Q: What does RPBE on r²SCAN+rVV10 geometries give for (0001)-oriented wurtzite-type Al$_{0.67}$Sc$_{0.33}$N between W-terminated WN(0001) electrodes at zero bias (8 cation layers thick, ordered alloy with zigzag minority-cation chains, NiAs-type WN strained to match the film, abrupt interfaces, single domain) (remark: the same calculation in r2SCAN+rVV10 missed its lab check; includes any change in the interface's bonding)?
A: The change in the interfacial barrier E$_C$ − E$_F$ on ferroelectric switching (P away from minus toward the electrode) is -0.88 eV.

Q: What does TASK on r²SCAN+rVV10 geometries give for tetragonal-phase (P4mm) KNbO$_3$(001) with RuO$_2$-terminated SrRuO$_3$(001) top and bottom contacts shorted together (ferroelectric thickness 17 cation layers, KO terminal planes, cubic perovskite SrRuO$_3$ contacts strained to match the film, ideally abrupt interfaces, one domain) (remark: the same calculation in r2SCAN+rVV10 missed its lab check; sensitive to spin; includes any change in the interface's bonding)?
A: The change in the interfacial barrier E$_C$ − E$_F$ on ferroelectric switching (P away from minus toward the electrode) is 0.98 eV.

Q: What does spin-polarized r²SCAN+rVV10 on geometries relaxed without spin give for a short-circuited SrVO$_3$(001)/ZrO$_2$(001)/SrVO$_3$(001) capacitor with a polar Pca2_1 film and VO$_2$-terminated electrodes (8 cation planes thick, cubic perovskite SrVO3 strained to fit the film, abrupt single-domain model, polarization counted from cubic fluorite) (remark: the same calculation in r2SCAN+rVV10 missed its lab check; the electrode is strained by up to 6.3%; an electrode reconstructed; sensitive to spin; includes any change in the interface's bonding)?
A: The change in the interfacial barrier E$_C$ − E$_F$ on ferroelectric switching (P away from minus toward the electrode) is -0.83 eV.

Task: estimate the PBEsol on r²SCAN+rVV10 geometries result for a shorted Hf$_{0.5}$Zr$_{0.5}$O$_2$ FeCAP (Pca21 phase, (001) orientation) with CoSi$_2$(110) on both sides (single-domain ordered alloy with 8 cation layers, abrupt contacts to fluorite-type CoSi$_2$ strained to the film's lattice, zero of polarization at cubic fluorite) (remark: the same calculation in r2SCAN+rVV10 missed its lab check; includes any change in the interface's bonding).
Answer: change in the interfacial barrier E$_C$ − E$_F$ on ferroelectric switching (P away from minus toward the electrode) -0.09 eV

Task: estimate the LDA on r²SCAN+rVV10 geometries result for an MFM capacitor at 0 V (ferroelectric: tetragonal P4mm BaTiO$_3$ (001), both electrodes: Pt (001)) (abrupt interfaces, fcc Pt metal strained to match a single-domain, TiO$_2$-terminated film of 17 cation planes, biaxial film strain -3%) (remark: the same calculation in r2SCAN+rVV10 missed its lab check; a band edge is near the Fermi level in r2SCAN+rVV10, so carriers may spill into the film; includes any change in the interface's bonding).
Answer: change in the interfacial barrier E$_C$ − E$_F$ on ferroelectric switching (P away from minus toward the electrode) 0.60 eV

Task: estimate the r²SCAN+rVV10 result for ferroelectric orthorhombic (Pca2_1) HfO$_2$(111) sandwiched between short-circuited Pt(111) electrodes (monodomain ferroelectric 6 cation layers thick, fcc Pt strained to be commensurate with it, sharp interfaces, zero of polarization at cubic fluorite) (remark: this method missed its lab check; an electrode reconstructed; includes any change in the interface's bonding).
Answer: change in the interfacial barrier E$_C$ − E$_F$ on ferroelectric switching (P away from minus toward the electrode) -0.12 eV, Δφ$_{Bn}$ on switching P from pointing toward the electrode to pointing away from it, scaled to the thick-film limit -0.11 eV and effective screening length -0.016 Å

Task: estimate the PBEsol on r²SCAN+rVV10 geometries result for the Ir(001)/w-AlN(0001)/Ir(001) capacitor in short circuit (t$_{FE}$ = 8 cation layers, Ir (FCC) strained to match the FE, single domain, abrupt metal/FE interfaces) (remark: the same calculation in r2SCAN+rVV10 missed its lab check; includes any change in the interface's bonding).
Answer: change in the interfacial barrier E$_C$ − E$_F$ on ferroelectric switching (P away from minus toward the electrode) -0.51 eV

Task: estimate the PBEsol with a finer k-mesh on r²SCAN+rVV10 geometries result for a shorted capacitor of polar (Pca21) Hf0.5Zr0.5O2 (001) between Pt(110) electrodes (8 cation planes thick, ordered alloy, fcc Pt strained to fit the film, abrupt single-domain model, polarization counted from cubic fluorite) (remark: the same calculation in r2SCAN+rVV10 missed its lab check; the electrode is strained by up to 5.7%; an electrode reconstructed; includes any change in the interface's bonding).
Answer: change in the interfacial barrier E$_C$ − E$_F$ on ferroelectric switching (P away from minus toward the electrode) -0.46 eV

Q: What does spin-polarized r²SCAN+rVV10 on geometries relaxed without spin give for a short-circuited TiN(111)/Hf$_{0.5}$Zr$_{0.5}$O$_2$(001)/TiN(111) capacitor with a polar Pca2_1 film and Ti-terminated electrodes (8 cation planes thick, ordered alloy, rock-salt TiN strained to fit the film, abrupt single-domain model, polarization counted from cubic fluorite, with 1/2 O removed for each outermost cation at its top interface, at the top electrode) (remark: the same calculation in r2SCAN+rVV10 missed its lab check; includes any change in the interface's bonding)?
A: The change in the interfacial barrier E$_C$ − E$_F$ on ferroelectric switching (P away from minus toward the electrode) is 0.39 eV.

Task: estimate the RPBE on r²SCAN+rVV10 geometries result for tetragonal-phase (P4mm) PbTiO$_3$(001) with RuO$_2$-terminated SrRuO$_3$(001) top and bottom contacts shorted together (t$_{FE}$ = 17 cation layers, PbO-terminated, film strain ε$_{xx}$ = ε$_{yy}$ = -1%, cubic perovskite SrRuO$_3$ strained to the FE lattice, sharp interfaces, single domain) (remark: the same calculation in r2SCAN+rVV10 missed its lab check; sensitive to spin; carriers spilled into the film in r2SCAN+rVV10, so barriers and fields reflect a pinned band edge, not the interface; includes any change in the interface's bonding).
Answer: change in the interfacial barrier E$_C$ − E$_F$ on ferroelectric switching (P away from minus toward the electrode) 1.38 eV

Task: estimate the TASK on r²SCAN+rVV10 geometries result for the Al(001)/w-Al$_{0.67}$Sc$_{0.33}$N(0001)/Al(001) capacitor in short circuit (sharp-interface monodomain model, 8 cation planes, ordered supercell with zigzag minority-cation chains, Al (fcc, Fm-3m) strained to the film's in-plane cell) (remark: the same calculation in r2SCAN+rVV10 missed its lab check; an electrode reconstructed; includes any change in the interface's bonding).
Answer: change in the interfacial barrier E$_C$ − E$_F$ on ferroelectric switching (P away from minus toward the electrode) -0.80 eV

Q: What does RPBE on r²SCAN+rVV10 geometries give for the short-circuited Ir(111)/Pca2_1-HfO$_2$(001)/Ir(111) heterostructure (monodomain ferroelectric 8 cation layers thick, fcc Ir strained to be commensurate with it, sharp interfaces, zero of polarization at cubic fluorite) (remark: the same calculation in r2SCAN+rVV10 missed its lab check; the electrode is strained by up to 6.4%; includes any change in the interface's bonding)?
A: The change in the interfacial barrier E$_C$ − E$_F$ on ferroelectric switching (P away from minus toward the electrode) is -0.06 eV.

Q: What does PBEsol on r²SCAN+rVV10 geometries give for a shorted capacitor of tetragonal (P4mm) PbTiO3 (001) between Ru-ended RuAl(001) electrodes (17 cation planes thick, ending in TiO2, CsCl-type RuAl strained to fit the film, abrupt single-domain model) (remark: the same calculation in r2SCAN+rVV10 missed its lab check; the electrode is strained by up to 8.0%; carriers spilled into the film in r2SCAN+rVV10, so barriers and fields reflect a pinned band edge, not the interface; includes any change in the interface's bonding)?
A: The change in the interfacial barrier E$_C$ − E$_F$ on ferroelectric switching (P away from minus toward the electrode) is 0.76 eV.

Q: What does PBEsol with a finer k-mesh on r²SCAN+rVV10 geometries give for a short-circuited HfN(111)/Hf$_{0.5}$Zr$_{0.5}$O$_2$(001)/HfN(111) capacitor with a polar Pca2_1 film and Hf-terminated electrodes (film thickness 8 cation planes, ordered cation arrangement, misfit strain taken up by rock-salt HfN, sharp interfaces, no domain walls, P measured from cubic fluorite) (remark: the same calculation in r2SCAN+rVV10 missed its lab check; the electrode is strained by up to 5.3%; includes any change in the interface's bonding)?
A: The change in the interfacial barrier E$_C$ − E$_F$ on ferroelectric switching (P away from minus toward the electrode) is 0.28 eV.

Q: What does RPBE on r²SCAN+rVV10 geometries give for an MFM capacitor at 0 V (ferroelectric: tetragonal P4mm PbTiO$_3$ (001), both electrodes: Cu (001)) (17 cation planes thick, ending in PbO, fcc Cu strained to fit the film, abrupt single-domain model) (remark: the same calculation in r2SCAN+rVV10 missed its lab check; the electrode is strained by up to 8.7%; a band edge is near the Fermi level in r2SCAN+rVV10, so carriers may spill into the film; includes any change in the interface's bonding)?
A: The change in the interfacial barrier E$_C$ − E$_F$ on ferroelectric switching (P away from minus toward the electrode) is 1.05 eV.

Task: estimate the r²SCAN+rVV10 result for the short-circuited Rh(111)/Pca2_1-ZrO$_2$(001)/Rh(111) heterostructure (monodomain ferroelectric 8 cation layers thick, fcc Rh strained to be commensurate with it, sharp interfaces, zero of polarization at cubic fluorite) (remark: this method missed its lab check; includes any change in the interface's bonding).
Answer: change in the interfacial barrier E$_C$ − E$_F$ on ferroelectric switching (P away from minus toward the electrode) -0.37 eV, Δφ$_{Bn}$ on switching P from pointing toward the electrode to pointing away from it, scaled to the thick-film limit -0.32 eV and effective screening length -0.026 Å